At the r2SCAN+U+rVV10 level, Mn5SnCl12 in C2/m shows a formation energy per atom of -1.53 eV per atom. According to r2SCAN, Fe₂SiO₄ in R3m has a compression modulus of 207 GPa. In the lab, Fe2SiO4 (spinel, Fd-3m) shows a bulk modulus of 197 GPa (static compression XRD). At the the study of adsorption in HSE06 (starting from r2SCAN's structures) level, the (011) surface of ZrTa₂C₂ in Immm shows an adsorption energy E_ads of O at the HSE06 level of -2.934 eV. According to r2SCAN+rVV10, BaAgSeF in P4/nmm has a (001) surface energy (lowest-energy termination) of 0.793 J/m2. At the r2SCAN+rVV10 level, NaBC in P63/mmc shows a net spin moment of 0.00 μB per atom. At the r2SCAN level, the (110) surface of β1-NiZn in P4/mmm (no spin) shows an E_vac − EF of 4.55 eV. According to r2SCAN+rVV10, LiAgGa₂S₄ in I-4 has a modulus of elasticity in shear of 22 GPa and a Young's modulus E of 60 GPa. At the HSE06 level, CaHo₂O₄ in Fd-3m shows a mass per unit volume of 6.63 g/cm3 and an E_hull (compound itself excluded from the hull) of 42 meV atom⁻¹. According to PBEsol, the (100) surface of Pd₇Te in Fm-3m has a surface energy per unit area of 1.50 J/m2. According to r2SCAN+rVV10, TaIr₅Al₄ in P4/mmm has a net spin moment of 0.00 μB per atom. According to HSE06, Na₈Tl₇Ni₈InF₄₈ in P312 has a formation energy per atom of -2.34 eV per atom. According to r2SCAN+rVV10, AgCd₂InSe₂S₂ in Cm has a modulus of elasticity in shear of 14 GPa and a Young's modulus E of 38 GPa.